DFT results

At the r²SCAN level, an O vacancy with added N near the interface of amorphous Al2O3 on amorphous InGa3Zn2O8 (2.6 Å into the amorphous InGa3Zn2O8 from interface 1) (remark: one site in one model; shallow levels aren't counted) shows a stable charge state at the VBM of amorphous InGa<sub>3</sub>Zn<sub>2</sub>O<sub>8</sub> of 1 e and a stable charge q with the Fermi energy at the amorphous InGa<sub>3</sub>Zn<sub>2</sub>O<sub>8</sub> conduction-band edge of -1 e.